First-principles data

According to DFT-LDA, ScB$_{4}$ (scandium boride) (P4/mbm) has a density of 3.25 g/cm³, a formation energy with respect to competing phases of 58 meV per atom and a D(E$_{F}$) of 0.12 per eV per atom.
At the r2SCAN+rVV10 level, MgZn3Se4 (I-42m) shows a density of 4.78 g/cm³, a formation energy with respect to competing phases of 17 meV per atom and a cohesion energy of 3.18 eV/atom.
According to r²SCAN, Ta$_{12}$Al$_{3}$C$_{8}$ (tantalum aluminum carbide) (P6$_{3}$/mcm) has a density of 12.85 g/cm³, a formation energy with respect to competing phases of -2 meV per atom, a cohesion energy of 7.94 eV/atom and a D(E$_{F}$) of 0.21 per eV per atom.
According to r2SCAN+rVV10, AuIn$_{31}$Sb$_{32}$ (gold indium antimonide) (P$\bar{4}$3m) has a density of 5.76 g/cm³, a formation energy with respect to competing phases of 16 meV per atom, a cohesion energy of 2.92 eV/atom and a D(E$_{F}$) of 0.23 per eV per atom.
According to r²SCAN, MgScAlO$_{4}$ (magnesium scandium aluminum oxide) (P2$_{1}$/m) has a density of 3.52 g/cm³, a formation energy with respect to competing phases of 31 meV per atom and a cohesion energy of 6.35 eV/atom.
At the r²SCAN level, HfRhGe (hafnium rhodium germanide) (P$\bar{6}$2m) shows a density of 12.05 g/cm³, a formation energy with respect to competing phases of 9 meV per atom, a cohesion energy of 6.18 eV/atom and a D(E$_{F}$) of 0.57 per eV per atom.
According to GGA-PBEsol, V$_{36}$CrRh$_{17}$C$_{18}$ (vanadium chromium rhodium carbide) (P$\bar{6}$m2) has a density of 7.98 g/cm³, a formation energy with respect to competing phases of 12 meV per atom and a D(E$_{F}$) of 0.83 per eV per atom.
At the r2SCAN+U level, Fe6Ti4O15 (P-1) shows a density of 4.85 g/cm³ and a formation energy with respect to competing phases of 13 meV per atom.